Calculated properties

* tetragonal SrTiO3, Mg atom occupying a Ti lattice site, charge -2, atom: Ti with 6 O at 1.84 to 2.04 Å, 3.9 Å from the defect: PBEsol ΔSCF on r2SCAN geometries (remark: such values missed their lab check, which had only other elements) change in titanium 2p binding energy from its perfect-crystal value -0.16 eV
* gaseous [(GaF3)2]⁻, doublet, rearranged, anion of: gallium trifluoride dimer: ωB97X-D3(BJ) zero-point energy correction 0.341 eV, smallest harmonic wavenumber 12 cm⁻¹, largest harmonic wavenumber 669 cm⁻¹
* a-InZnO (In:Zn = 1:2), Zn atom (neighbours O at 1.86 and 1.89 Å; nearest metal In at 3.01 Å; 1.89 Å from the defect) at an O vacancy (charge +1; the missing O was bonded to 1 In and 3 Zn; nearest metals Zn at 1.9 Å, Zn at 2.5 Å, In at 2.5 Å, Zn at 2.7 Å and Zn at 3.0 Å): HSE06 on r2SCAN geometries (remark: not checked against measurements; a learned potential made the glass; the isotropic part lacks core polarization; this form is never the stable one in HSE06) a_iso(⁶⁷Zn) 260 MHz, ⁶⁷Zn hyperfine principal value (smallest in magnitude) 250 MHz, principal ⁶⁷Zn HFCC (middle in magnitude) 254 MHz, ⁶⁷Zn hyperfine coupling A_zz (largest-magnitude principal value) 275 MHz
* CsCl-type LiPb, r2SCAN structure: r2SCAN with spin–orbit coupling (remark: the lattice has imaginary phonons at 295 K in one or more functionals) specific Sharvin conductance, (001) plane 0.621 ×10¹⁵ S/m², specific Sharvin conductance, (110) plane 0.725 ×10¹⁵ S/m², specific Sharvin conductance, (111) plane 0.796 ×10¹⁵ S/m²
* an O vacancy with added Cl near the interface of amorphous Al2O3 on bixbyite In2O3(001), 2.4 Å into the bixbyite In2O3 from interface 1: DFT (r2SCAN) (remark: one site in one model; shallow levels aren't counted) equilibrium charge state at any Fermi energy within the band gap of bixbyite-phase In2O3 1 e
* CH3C(CH3)NH* → CH3C(CH3)N* + H* on W(110): RPBE//rev-vdW-DF2 (remark: not checked against measurements) ΔE_r (each adsorbed species calculated separately) -1.08 eV
* PtSi (Pnma), free-standing [010] NW (diameter 0.86 nm), 14 atoms per repeat, as Pt7Si7: RPBE on rescaled r2SCAN geometries (remark: this method missed its lab check on elements' work functions; partly reconstructed from the ideal cut) work function 4.65 eV
* elementary step Si2Cl6_ad → 2 SiCl3_ad on Si-terminated NiSi2(111): rev-vdW-DF2 (remark: not checked against measurements) ΔE_r (each adsorbed species calculated separately) -1.41 eV
* amorphous mixed oxide of indium, gallium and zinc in the atomic proportions 1:1:2, Ga atom (bonded to 4 O at 1.82 to 1.91 Å), defect-free, quenched sample 5: LAK on r2SCAN geometries (remark: such values missed their lab check; a learned potential made the glass) ⁷¹Ga QCC (C_Q) 17.4 MHz
* gas-phase dissociative electron attachment e⁻ + MoO2(Me-amd) → MoO(Me-amd)⁻ + O, Me-amd: N,N'-dimethylacetamidinato: r2SCAN-D4//ωB97X-D3(BJ) (remark: not checked against measurements; a ground state's spin is unsure) 0 K thermochemical threshold energy 6.81 eV
* 4H-SiC (P6_3mc), defect pair of a N interstitial defect and a P atom occupying a Si lattice site, 4H polytype, charge +1, spin 1/2, on the quasi-cubic site of Si, about C1 symmetry, nucleus: C with 1 P at 1.80 Å and 3 Si at 1.88 to 1.93 Å, 2.72 Å from the atom with the most spin: r2SCAN on HSE06 geometries (remark: in a test radical the isotropic part was over 25% off the all-electron value) carbon-13 contact hyperfine coupling 19.9 MHz, ¹³C anisotropic hyperfine parameter b (A∥ = a + 2b) 3.37 MHz
* gaseous GeCp(OH), name: (cyclopentadienyl)(hydroxo)germanium: ωB97X-D3(BJ) q_Hirshfeld(Ge) 0.29 e, net Hirshfeld charge on the C₅H₅ ligand -0.07 e, Hirshfeld partial charge of the OH fragment -0.22 e
* reaction Al(EtCp)Cl* → AlCl* + (EtCp)* on Al/Co-terminated CoAl(110): rev-vdW-DF2 (remark: this method missed its lab check) activation barrier relative to the adsorbed reactant 0.54 eV
* aqueous B-O scission with F⁻ as the etching species (B(OH)2-OB(OH)2 cluster for B2O3), 3 further explicit waters, etchant at 1 mol/L, associative path: DLPNO-CCSD(T)/CBS//B3LYP-D4 plus ωB97M-V/SMD solvation (remark: this method missed its lab check) largest free energy barrier at 25 °C measured from the reactants or any preceding minimum 70.1 kJ mol⁻¹, log10 of the per-bond transition state theory rate in s⁻¹ at 25 °C in 1 M etchant 0.5
* ferroelectric o-phase (Pca21) Hf0.5Zr0.5O2 (111) layer between two grounded Ru (0001) contacts, 6 cation planes thick, ordered alloy, hcp Ru strained to fit the film, abrupt single-domain model, polarization counted from cubic fluorite, with 1/2 O added and 1/2 H added for each outermost cation at its top interface, polarized away from the top interface: RPBE on r2SCAN+rVV10 geometries (remark: not checked against measurements) out-of-plane electric field in the film (negative when opposite to the polarization) -1.5 MV/cm
* RuH(PF3)2* on Ru(0001): rev-vdW-DF2 (remark: a bond is so stretched that an adsorbate may be little more than its pieces; a ligand is bound by another atom than usual; some starts fell apart, so it may be short-lived) nearest-neighbour distance from adsorbate Ru to surface Ru 2.38 Å, shortest P-Ru distance (adsorbate P, surface Ru) 2.19 Å, shortest H-Ru distance (adsorbate H, surface Ru) 1.85 Å, longest fluorine-phosphorus bond length in the adsorbate 1.63 Å, adsorbate Ru–P bond length 2.21 Å, adsorbate Ru–H bond length 2.00 Å